DFT results

## gas-phase ion-pair formation e⁻ + HtBu-amd → tBu-amd⁺ (rearranged) + H⁻ + e⁻, parent molecule: N,N'-di-tert-butylacetamidine
r2SCAN-D4//ωB97X-D3(BJ) results
remark: not checked against measurements
thermodynamic threshold (T = 0 K): 8.57 eV

## pristine MgO(100), Zr atom (bonded to 4 Cl, and to O of the surface) of intact adsorbed ZrCl4, at a coverage of 0.71/nm²
HSE06 ΔSCF on r2SCAN+rVV10 geometries results
remark: its lab check passed, but had no case like this; its calibration, in a metal, may not carry over; a bond of the surface opens; less sure, as electrons probably drifted into a level that the hole pulls down; less sure for a transition metal in a compound
Zr 3d5/2 XPS peak position on a binding-energy scale zeroed at the adsorbate-free surface's vacuum level and calibrated with one measured line: 186.95 eV

## surface reaction between Al(CH<sub>3</sub>)<sub>3</sub>Cl* and MoCl<sub>4</sub>* giving Al(CH<sub>3</sub>)<sub>2</sub>Cl* and Mo(CH<sub>3</sub>)Cl<sub>4</sub>* on molybdenum (110)
optB88-vdW//rev-vdW-DF2 results
remark: the same calculation in rev-vdW-DF2 missed its lab check; a pose with a barely broken bond is lower; only an estimate, as no saddle converged; a reactant or product has no intact minimum; the top lies below the separated reactants or products
E<sub>a</sub> relative to separately adsorbed reactants: -0.30 eV

## wurtzite Al0.75Sc0.25N with Ga on 16.7% of the cation sites, (0001) film at +3% biaxial strain, one quasi-random Al28Sc12Ga8N48 cell, uniform polarization reversal through the layered hexagonal structure
r2SCAN results
remark: not checked against measurements
polarization reversal barrier: 162.4 meV per formula unit
relative energy of the reversed state (initial state = 0, dopants not redistributed): 4.3 meV per formula unit

## otherwise hydrogen-terminated Si(110) surface, band of the Si-Cl stretch of Cl bonded to Si (mixed with the motion of the slab's own bonds; one mode per cell) at the reacting site before the step Cl* + H* → HCl(g) (at two bonded surface atoms (Si-Cl and Ge-H)), 1.3 nm² per periodic cell
rev-vdW-DF2 results
harmonic normal-mode frequency: 487 cm⁻¹

## aqueous complex formation ([Zn(H<sub>2</sub>O)<sub>6</sub>]^2+ + CH<sub>3</sub>O<sub>3</sub>S^- = [Zn(CH<sub>3</sub>O<sub>3</sub>S)(H<sub>2</sub>O)<sub>5</sub>]^+ + H<sub>2</sub>O), ligand, in any protonation state: methanesulfonate
DLPNO-CCSD(T)/CBS//B3LYP-D4 plus ωB97M-V/SMD solvation with no outer waters results
remark: the same calculation in ωB97M-V/SMD missed its lab check; the method's mean absolute error on like measurements is 9.5 log units
common logarithm of the equilibrium binding constant at 25 °C: 1.5

## Ga,F-codoped polar orthorhombic ZrO<sub>2</sub> (Pca2₁) with Ga on 3.12% of cation sites and F on 1.56% of anion sites, at zero stress, single quasirandom Zr<sub>31</sub>GaO<sub>63</sub>F supercell without domain walls, tensor axes: 1 long axis, 3 along P (P = 0 in fluorite)
LDA results
remark: not checked against measurements
piezoelectric modulus d<sub>33</sub>: -3.4 pm/V
piezoelectric modulus d<sub>31</sub>: -1.6 pm/V
piezoelectric modulus d<sub>32</sub>: -2.8 pm/V
piezoelectric modulus d<sub>15</sub>: -3.3 pm/V
piezoelectric modulus d<sub>24</sub>: 9.5 pm/V
film piezoelectric modulus d33,f under substrate clamping, along c: -4.86 pm/V

## an O vacancy near the interface of SiO2 on the polar faces of GaN, 0.7 Å into the amorphous SiO2 from interface 1, the Ga face, (0001), of GaN against SiO2, total charge 0, reaction: the O vacancy + H2 → 2 H on its cations
r2SCAN results
remark: one path at one site in one model; not checked against measurements
ΔE<sub>IS</sub> vs. neutral site + H<sub>2</sub>(g): -0.03 eV
apparent reaction barrier measured from the isolated neutral site and gaseous H<sub>2</sub>: 0.31 eV
E<sub>FS</sub> relative to neutral site + H<sub>2</sub>(g): -1.37 eV

## the gas-phase reaction Mo(NtBu)2(StBu)2 + NH3 → Mo(NtBu)2(NH2)(StBu) + tBuSH
ωB97M-V//PBE0-D3(BJ) results
remark: not checked against measurements
enthalpy change of the reaction at 298 K: 46.0 kJ mol⁻¹
ΔG<sub>r</sub> at 298 K and 1 bar: 31 kJ mol⁻¹
ΔG<sub>r</sub> at 500 K and 1 bar: 18 kJ mol⁻¹
ΔG<sub>r</sub> at 700 K and 1 bar: 3 kJ mol⁻¹

## Ti-terminated rock-salt TiN(111) barrier layer of 7 atomic planes between bcc W(110) leads, listed bottom to top, 10:9:10 surface-cell match, strain ≤ 1.3%, close-packed rows parallel
PBEsol with spin–orbit coupling + Landauer transport results
remark: the same calculation in r2SCAN missed its lab check on sharp joins of pure metals; an idealized interface
area-specific resistance: 3.42 fΩ m²
mean electron reflection probability: 72.0 %
area-normalised Landauer conductance, G/A: 0.2102 ×10¹⁵ S/m²

## TiSi [Pnma], (111) surface, outer planes as cut: Ti/Si/Ti/Ti at depths of 0.0/0.1/0.4/0.7 Å, axes: 6.5 × 3.6 × 5.0 Å
optB88-vdW//rev-vdW-DF2 results
remark: not checked against measurements
vacuum work function: 4.12 eV

## CH<sub>2</sub>CH* → C<sub>2</sub>H<sub>2</sub>* + H* on the Si-terminated NiSi<sub>2</sub>(111) surface
rev-vdW-DF2 results
remark: not checked against measurements
energy of reaction with all species adsorbed separately: 0.37 eV